{"formula": "aqueous conversion of [Sc(OH)2(H2O)4]⁺ (octahedral, singlet) to [Sc(OH)2(H2O)5]⁺ (pentagonal bipyramidal, singlet)", "case": "reaction balanced with liquid water", "xc": "r2SCAN-D4/SMD//B3LYP-D4 with no outer waters", "remark": "not checked against measurements; a structure keeps a stray imaginary mode", "standard Gibbs energy change at 25 °C [kJ/mol]": 19.3}